Calculated properties

With r2SCAN, we obtain for a random alloy of Re0.5Hf0.5 (P63/mmc) (remark: The cell didn't keep the structure that is given, since the atoms of one kind of site moved 0.43 Å together, its atoms lie 0.41 Å (rms) from their sites and it was strained by 11%, so its values are those of a distorted form) a volume of 17.5 Å³ per atom.
With HSE06, we obtain for Ce_Sr in orthorhombic perovskite strontium hafnium oxide (#62) (remark: further charges may be stable) a transition level above valence band (+2/+1) of 1.78 eV, a transition level below conduction band (+2/+1) of 4.08 eV, a transition level above valence band (+1/0) of 5.82 eV and a transition level below conduction band (+1/0) of 0.04 eV.
Calculations on Al on Ti's site in Ba2ZrTiO6 (Fm-3m) with HSE06 yield a transition level above valence band (+1/-1) of 0.58 eV and a transition level below conduction band (+1/-1) of 3.29 eV.
With r2SCAN, we obtain for the (100) surface of Pd2AuBi (#225) (top layer a half layer of Pd, then AuBi) a surface energy of 1.09 J/m².